Compound, Case, Method, "Distance from the O atom to its nearest neighbour, Al (charge 0) [Å]", "Distance from the O atom to its nearest neighbour, Al (charge -2) [Å]"
luzonite Ga0.75Al0.25As, "O in an interstitial position, chemically ordered alloy", DD-RSH-CAM, 1.68, 1.83